CdMg$_4$S$_2$Se$_3$ in I-4m2, #119 | DFT-PBEsol (remark: without LO-TO splitting) | highest Γ-point phonon frequency: 369 1/cm
CTe$_2$ in P4$_2$/mnm, #136 | SevenNet-0+D3(BJ) (machine-learned potential) | volume: 33.7 Å³/atom